Computed values

Ir2CoAl3 in P-3m1 | r²SCAN | density 11.33 g/cm³ | mean distance to the nearest neighbour 2.517 Å | lattice constant a 4.164 Å | lattice constant c 5.119 Å | mean distance from the Ir site to its 8 nearest neighbours 2.558 Å